Compound	System	Theory	Remark	Result
amorphous In-Zn mixed oxide with a molar In-to-Zn ratio of 1:5	O atom (bonded to 1 In and 3 Zn; 3.16 Å from the defect) at interstitial H (charge -1; as a hydroxyl; nearest metals Zn at 2.4 Å, Zn at 2.5 Å, Zn at 2.7 Å, Zn at 2.8 Å and Zn at 2.8 Å)	LAK on r2SCAN geometries	such values missed their lab check; a learned potential made the glass; it may ionize in a larger cell; metals trap two of the electrons, and in HSE06 such forms are almost never as stable as charge +1	¹⁷O quadrupole coupling constant (C_Q) 1.48 MHz
amorphous In-Ga mixed oxide with a molar In-to-Ga ratio of 2:1	O atom (bonded to 3 In; 3.61 Å from the defect) at an O vacancy (charge +2; the missing O was bonded to 2 In and 1 Ga; nearest metals In at 2.2 Å, In at 2.2 Å, Ga at 2.9 Å, In at 3.1 Å and Ga at 3.2 Å)	LAK on r2SCAN geometries	such values missed their lab check; a learned potential made the glass	¹⁷O quadrupole coupling constant (C_Q) 5.84 MHz
amorphous Ga-Zn mixed oxide with a molar Ga-to-Zn ratio of 2:1	O atom (bonded to 2 Ga and 1 Zn; 3.77 Å from the defect) at an O vacancy with one H 2.8 Å away (charge -1; as H on metal; the missing O was bonded to 2 Ga and 1 Zn; the metals nearest to the vacant site are Ga at 1.5 Å, Ga at 1.5 Å, Zn at 2.6 Å, Ga at 3.5 Å and Zn at 3.5 Å)	LAK on r2SCAN geometries	such values missed their lab check; a learned potential made the glass; metals trap two of the electrons	¹⁷O quadrupole coupling constant (C_Q) 4.79 MHz
amorphous Ga-Zn mixed oxide with a molar Ga-to-Zn ratio of 5:1	O atom (bonded to 2 Ga and 1 Zn; 3.24 Å from the defect) at interstitial H (charge -1; as H on metal; nearest metals Ga at 1.5 Å, Ga at 2.7 Å, Ga at 2.8 Å, Ga at 3.2 Å and Zn at 3.4 Å)	HSE06 on r2SCAN geometries	such values missed their lab check; a learned potential made the glass; usually not the lowest form at this charge	¹⁷O quadrupole coupling constant (C_Q) 5.15 MHz
amorphous In-Ga oxide (In:Ga = 1:2)	O atom (bonded to 3 Ga; 3.90 Å from the defect) at interstitial H (charge -1; as a hydroxyl; nearest metals Ga at 2.4 Å, In at 2.7 Å, Ga at 2.8 Å, Ga at 3.1 Å and Ga at 3.2 Å)	LAK on r2SCAN geometries	such values missed their lab check; a learned potential made the glass; metals trap two of the electrons, and in HSE06 such forms are almost never as stable as charge +1; includes a lasting rearrangement of the glass	¹⁷O quadrupole coupling constant (C_Q) 3.43 MHz
amorphous oxide with a metal composition of In:Ga:Zn = 2:1:3	O atom (bonded to 1 In, 1 Ga and 1 Zn; 3.79 Å from the defect) (the higher in coupling of 2 such) at interstitial H (charge +1; as a hydroxyl; nearest metals Zn at 2.5 Å, Zn at 2.5 Å, Zn at 2.6 Å, In at 2.7 Å and In at 3.2 Å)	DFT (r2SCAN)	such values missed their lab check; a learned potential made the glass; includes a lasting rearrangement of the glass	¹⁷O quadrupole coupling constant (C_Q) 5.05 MHz; EFG asymmetry parameter η 0.52
amorphous In-Ga-Zn oxide (In:Ga:Zn = 4:1:1)	O atom (bonded to 2 In, 1 Ga and 1 Zn; 3.66 Å from the defect) at an O vacancy holding one H (charge -1; as H on metal; the missing O was bonded to 2 In, 1 Ga and 1 Zn; nearest metals Zn at 2.0 Å, In at 2.2 Å, In at 2.3 Å, Ga at 2.5 Å and Ga at 3.3 Å)	LAK on r2SCAN geometries	such values missed their lab check; a learned potential made the glass; it may ionize in a larger cell; metals trap two of the electrons, and in HSE06 such forms are almost never as stable as charge +1	¹⁷O quadrupole coupling constant (C_Q) -1.80 MHz
amorphous In-Zn oxide (In:Zn = 2:1)	O atom (bonded to 2 In and 2 Zn; 2.92 Å from the defect) at an O vacancy (charge +2; the missing O was bonded to 4 In; nearest metals In at 2.4 Å, In at 2.4 Å, In at 2.7 Å, In at 2.9 Å and Zn at 3.6 Å)	LAK on r2SCAN geometries	such values missed their lab check; a learned potential made the glass	¹⁷O quadrupole coupling constant (C_Q) 3.78 MHz